According to r2SCAN on r2SCAN+rVV10 geometries, a surface Ti atom (bonded to 5 N, and to O of the adsorbate; 0.2 Å above the adsorbate-free surface's top heavy atom) beside intact adsorbed OH on bare TiN(100) (coverage 0.86 per nm²) has a Bader charge of Ti (ground state) of 2.03 e and a Bader charge of Ti (with the core hole, counting its charge) of 1.66 e.
According to r2SCAN on r2SCAN+rVV10 geometries, a surface Ti atom (bonded to 2 H and 8 Si, and to B of the adsorbate; 0.1 Å above the adsorbate-free surface's top heavy atom) beside reacted B2H6 (rearranged) on pristine (001) facet of C54-type TiSi₂ (θ = 0.64 nm⁻²) (remark: the thin slab distorts; the surface is metastable, as it has a lower form; other products may be lower) has a Bader charge of Ti (ground state) of 1.33 e and a Bader charge of Ti (with the core hole, counting its charge) of 0.93 e.
At the r2SCAN on r2SCAN+rVV10 geometries level, a surface Ti atom (bonded to 2 F and 4 O; 1.7 Å below the surface's top heavy atom; one of 6 alike) of fluorinated anatase TiO2(101), with 5.2 terminal F and 5.2 bridging F per nm² (remark: less sure, as electrons probably drifted into a level that the hole pulls down) shows a Bader charge of Ti (with the core hole, counting its charge) of 2.20 e.